DFT results

Q: What does r2SCAN give for an O atom (bonded to 4 In; 3.46 Å from the defect) at an O vacancy (charge +2; the missing O was bonded to 4 In; nearest metals In at 2.2 Å, In at 2.4 Å, In at 2.5 Å, In at 2.5 Å and In at 3.0 Å) in amorphous In-Ga-Zn oxide (In:Ga:Zn = 3:2:1) (remark: not checked against measurements; a learned potential made the glass; without the cell's charged background, about 0.2 eV higher per unit of positive charge; with the core hole its sign may differ)?
A: The initial-state chemical shift of the O 1s binding energy from its mean in the defect-free film is -0.01 eV and the change in the atom's initial-state O 1s binding energy on introducing the defect is 0.20 eV.

Q: What does r2SCAN give for an O atom (neighbours In at 2.11 Å (which has 5 O), In at 2.14 Å (5 O), In at 2.20 Å (5 O); 3.22 Å from the defect) at an O vacancy (charge +2; the missing O was bonded to 3 In; nearest metals In at 2.3 Å, In at 2.5 Å, In at 3.0 Å, In at 3.6 Å and In at 3.7 Å) in amorphous In-Zn oxide (In:Zn = 5:1) (remark: not checked against measurements; a learned potential made the glass; includes a lasting rearrangement of the glass; without the cell's charged background, about 0.2 eV higher per unit of positive charge; with the core hole its sign may differ)?
A: The initial-state chemical shift of the O 1s binding energy from its mean in the defect-free film is -0.03 eV and the change in the atom's initial-state O 1s binding energy on introducing the defect is -0.56 eV.

Q: What does r2SCAN give for an O atom (bonded to 1 In and 2 Ga; 3.29 Å from the defect) at an O vacancy holding one H (charge +1; as H on metal; the missing O was bonded to 1 In and 2 Ga; nearest metals Ga at 1.7 Å, Ga at 1.8 Å, In at 2.6 Å, Ga at 3.3 Å and In at 3.7 Å) in amorphous indium gallium oxide with an atomic In:Ga ratio of 1:5 (remark: not checked against measurements; a learned potential made the glass; without the cell's charged background, about 0.2 eV higher per unit of positive charge; with the core hole its sign may differ)?
A: The initial-state chemical shift of the O 1s binding energy from its mean in the defect-free film is 0.21 eV and the change in the atom's initial-state O 1s binding energy on introducing the defect is -0.23 eV.

Q: What does r2SCAN give for an O atom (of a hydroxyl; neighbours In at 2.12 Å (which has 6 O), In at 2.14 Å (6 O); H at 0.978 Å; 0.98 Å from the defect) at interstitial H (charge +1; as a hydroxyl; nearest metals Zn at 2.3 Å, In at 2.5 Å, In at 2.6 Å, In at 2.8 Å and In at 2.9 Å) in amorphous indium zinc oxide with an atomic In:Zn ratio of 1:2 (remark: not checked against measurements; a learned potential made the glass; without the cell's charged background, about 0.2 eV higher per unit of positive charge; with the core hole its sign may differ)?
A: The initial-state chemical shift of the O 1s binding energy from its mean in the defect-free film is 0.19 eV and the change in the atom's initial-state O 1s binding energy on introducing the defect is 0.72 eV.

Task: estimate the r2SCAN result for an O atom (bonded to 2 In, 1 Ga and 1 Zn; to 2 In and 1 Ga without the defect; 2.99 Å from the defect) at an O vacancy holding two H (charge 0; as two H on metals; the missing O was bonded to 2 In and 2 Zn; nearest metals In at 2.0 Å, Zn at 2.0 Å, Zn at 2.2 Å, In at 2.7 Å and Ga at 3.3 Å) in InGaZnO4 (amorphous, quench rate = 3 K/ps) (remark: not checked against measurements; a learned potential made the glass; with the core hole its sign may differ).
Answer: initial-state chemical shift of the O 1s binding energy from its mean in the defect-free film -0.06 eV and change in the atom's initial-state O 1s binding energy on introducing the defect 0.16 eV

Q: What does r2SCAN give for an O atom (bonded to 3 Ga; 2.72 Å from the defect) at interstitial H (charge -1; as a hydroxyl; nearest metals Ga at 2.4 Å, Ga at 2.5 Å, Ga at 2.5 Å, Ga at 2.7 Å and Ga at 2.9 Å) in amorphous gallium zinc oxide with an atomic Ga:Zn ratio of 5:1 (remark: not checked against measurements; a learned potential made the glass; metals trap two of the electrons; includes a lasting rearrangement of the glass; without the cell's charged background, about 0.2 eV higher per unit of positive charge; with the core hole its sign may differ)?
A: The initial-state chemical shift of the O 1s binding energy from its mean in the defect-free film is 0.52 eV and the change in the atom's initial-state O 1s binding energy on introducing the defect is 0.40 eV.

Q: What does r2SCAN give for an O atom (bonded to 1 Ga and 3 Zn; 3.64 Å from the defect) at interstitial H (charge +1; as a hydroxyl; nearest metals Zn at 2.4 Å, Ga at 2.5 Å, Zn at 2.6 Å, Ga at 2.6 Å and Zn at 2.8 Å) in amorphous gallium zinc oxide with an atomic Ga:Zn ratio of 1:5 (remark: not checked against measurements; a learned potential made the glass; without the cell's charged background, about 0.2 eV higher per unit of positive charge; with the core hole its sign may differ)?
A: The initial-state chemical shift of the O 1s binding energy from its mean in the defect-free film is 0.47 eV and the change in the atom's initial-state O 1s binding energy on introducing the defect is 0.24 eV.

Task: estimate the r2SCAN result for an O atom (bonded to 2 Ga and 1 Zn; 3.80 Å from the defect) at interstitial H (charge -1; as a hydroxyl; nearest metals Zn at 2.4 Å, Zn at 2.6 Å, Zn at 2.6 Å, Zn at 2.6 Å and Zn at 2.7 Å) in amorphous gallium zinc oxide with an atomic Ga:Zn ratio of 1:2 (remark: not checked against measurements; a learned potential made the glass; metals trap two of the electrons, and in HSE06 such forms are almost never as stable as charge +1; includes a lasting rearrangement of the glass; without the cell's charged background, about 0.2 eV higher per unit of positive charge; with the core hole its sign may differ).
Answer: initial-state chemical shift of the O 1s binding energy from its mean in the defect-free film -0.20 eV and change in the atom's initial-state O 1s binding energy on introducing the defect 0.12 eV

Task: estimate the r2SCAN result for an O atom (bonded to 3 In and 1 Ga; 3.60 Å from the defect) at an O vacancy holding one H (charge -1; as H on metal; the missing O was bonded to 3 Ga; nearest metals Ga at 1.9 Å, Ga at 2.2 Å, Ga at 2.5 Å, Ga at 2.5 Å and Ga at 2.9 Å) in amorphous indium gallium oxide with an atomic In:Ga ratio of 1:2 (remark: not checked against measurements; a learned potential made the glass; metals trap two of the electrons, and in HSE06 such forms are almost never as stable as charge +1; includes a lasting rearrangement of the glass; without the cell's charged background, about 0.2 eV higher per unit of positive charge; with the core hole its sign may differ).
Answer: initial-state chemical shift of the O 1s binding energy from its mean in the defect-free film -0.15 eV and change in the atom's initial-state O 1s binding energy on introducing the defect -0.19 eV

Task: estimate the r2SCAN result for an O atom (bonded to 2 Ga and 1 Zn; 3.27 Å from the defect) at an O vacancy (charge +2; the missing O was bonded to 2 Ga and 1 Zn; nearest metals Zn at 1.8 Å, Ga at 2.0 Å, Ga at 2.4 Å, Ga at 3.0 Å and Zn at 3.2 Å) in amorphous Ga-Zn oxide (Ga:Zn = 1:1) (remark: not checked against measurements; a learned potential made the glass; without the cell's charged background, about 0.2 eV higher per unit of positive charge; with the core hole its sign may differ).
Answer: initial-state chemical shift of the O 1s binding energy from its mean in the defect-free film 0.60 eV and change in the atom's initial-state O 1s binding energy on introducing the defect 0.22 eV

Task: estimate the r2SCAN result for an O atom (bonded to 3 In and 1 Ga; 3.07 Å from the defect) at an O vacancy (charge +2; the missing O was bonded to 3 In and 1 Ga; nearest metals In at 2.0 Å, In at 2.1 Å, Ga at 2.3 Å, In at 2.5 Å and Ga at 3.3 Å) in amorphous indium gallium oxide with an atomic In:Ga ratio of 1:1 (remark: not checked against measurements; a learned potential made the glass; without the cell's charged background, about 0.2 eV higher per unit of positive charge; with the core hole its sign may differ).
Answer: initial-state chemical shift of the O 1s binding energy from its mean in the defect-free film 0.31 eV and change in the atom's initial-state O 1s binding energy on introducing the defect 0.07 eV

Q: What does r2SCAN give for an O atom (bonded to 1 In and 2 Ga; 2.57 Å from the defect) at interstitial H (charge -1; as H on metal; nearest metals In at 1.9 Å, In at 2.0 Å, Ga at 2.7 Å, In at 3.1 Å and Zn at 3.2 Å) in amorphous multicomponent oxide with In, Ga and Zn cations in a mole ratio of 2:3:1 (remark: not checked against measurements; a learned potential made the glass; usually not the lowest form at this charge; includes a lasting rearrangement of the glass; without the cell's charged background, about 0.2 eV higher per unit of positive charge; with the core hole its sign may differ)?
A: The initial-state chemical shift of the O 1s binding energy from its mean in the defect-free film is 0.13 eV and the change in the atom's initial-state O 1s binding energy on introducing the defect is -0.26 eV.